crystal & space group & theory & atomic volume [Å³/atom] \\
\hline
MgHg2Pb2Te5 & Imm2 & SevenNet-0+D3(BJ) (machine-learned potential) & 38.9 \\
Pb$_5$CdSn$_2$S$_8$ & Cm, no. 8 & r²SCAN & 25.6 \\